gaseous P2⁺, doublet, cation of: diphosphorus
functional: ωB97X-D3(BJ)
separation between the phosphorus atoms: 1.945 Å

gaseous GeF4(OH2)⁻, doublet, in loosely held pieces, anion of: aquatetrafluorogermanium
functional: ωB97X-D3(BJ)
shortest Ge–F distance: 1.764 Å
distance between the germanium and oxygen atoms: 3.828 Å

H-terminated Si(100)-(2×1), one H per dimer atom, etch step Cl2(g) → Cl (on a further Si) + Cl (on the site's own Si and its neighbour Si), with the surface's Si-Si (the named bond) parted (the first reaction of Cl2 near the Si-Si dimer bond of (*Si)2(*SiH)SiCl), 1.18 nm² supercell
functional: RPBE//r²SCAN+rVV10
remark: r2SCAN+rVV10 missed its lab check on barriers; another bond may react more easily
reaction barrier with respect to the adsorbed reactant: 0.52 eV
ΔE_TS (relative to the separated reactants): 0.64 eV
reverse activation barrier, E_a,rev: 1.31 eV
max_(i<j) (E_j − E_i) along the reaction path: 0.64 eV

gas-phase reaction Rh(CH2CHCH2)3 → Rh(CH2CHCH2) + CH2CHCH2CH2CHCH2
functional: transition-state theory on CCSD(T)//PBE0-D3(BJ) with Lindemann falloff
remark: the same calculation in ωB97M-V missed its lab check on main-group rates; the saddle lies below the separated products
log10 of the rate coefficient in s⁻¹ at 300 °C with N2 as bath gas at 100 Pa: -1.0